{"compound": "(100)-oriented silicon with 13.5 × 10¹⁴ fluorine atoms/cm² added to its bare p(2×2) asymmetric-dimer surface", "system": "one impact of a neutral 35 eV Ar atom, incident along the surface normal, on a trajectory passing 0.72 Å from the F atom 1.0 Å above the top and 1.81 Å from the Si atom 0.2 Å below the top, substrate at 0 K", "method": "r2SCAN molecular dynamics", "remark": "not checked against measurements; one trajectory, not a mean", "number of unrestored bonds in the slab between the remaining atoms, after relaxing": 3, "number of new slab bonds among the atoms that stay, after relaxing": 4}
{"compound": "amorphous Ga2O3", "system": "O atom (bonded to 2 Ga; 3.32 Å from the defect) at an O vacancy holding one H (charge +1; as H on metal; the missing O was bonded to 3 Ga; nearest metals Ga at 1.7 Å, Ga at 1.9 Å, Ga at 2.3 Å, Ga at 3.0 Å and Ga at 3.7 Å)", "method": "LAK on r2SCAN geometries", "remark": "such values missed their lab check; a learned potential made the glass", "nuclear quadrupole coupling constant C_Q of ¹⁷O [MHz]": 4.04}